{"formula": "Bi3SbSe3Te3", "sg": "Cm", "case": "2D slab, 2 ML", "xc": "r²SCAN+D3(BJ)", "remark": "doubtful", "electron affinity χ [eV]": 4.56}